{"formula": "Hf2ZnGa3", "sg": "R-3m", "xc": "PET-MAD-S 1.6 (machine-learned potential)", "G_Hill [GPa]": 79.32, "E_Hill [GPa]": 191.9, "C11 [GPa]": 205.4, "C12 [GPa]": 44.56, "C13 [GPa]": 65.03, "C33 [GPa]": 237.4}
{"formula": "C5H3ClN2O2", "sg": "P1", "case": "under 6 GPa pressure", "xc": "r2SCAN+D3(BJ)", "longest H–neighbour distance in the first coordination sphere [angstrom]": 1.081, "volume change [%]": -18.79}
{"formula": "Bi3Sb2Te", "sg": "P-3m1", "xc": "DFT (PBEsol)", "density of states within about 0.2 eV of the Fermi energy [states/eV per atom]": 0.608}
{"formula": "BaCoAsO6", "sg": "P312", "xc": "HISS", "calculated VBM–CBM gap [eV]": 2.99}
{"formula": "BaZnCd", "sg": "C2/m", "xc": "HSE06 hybrid DFT", "ΔH_f [eV atom⁻¹]": -0.26}
{"formula": "Ga2Te2Se", "sg": "Cm", "xc": "PET-OMAD-S+D3(BJ) (machine-learned potential)", "Γ-point frequency of the computational cell's topmost phonon branch [cm⁻¹]": 259.0}
{"formula": "In5P2AsN2", "sg": "R3m", "xc": "DFT (PBEsol)", "lowest zone-center optical phonon frequency (negative if imaginary) [cm⁻¹]": 31.98}
{"formula": "La4O4TeS", "sg": "Cmmm", "case": "+1.6% (100) biaxial strain", "xc": "PET-MAD-S 1.6 (machine-learned potential)", "mean atomic volume [Å3/atom]": 21.5}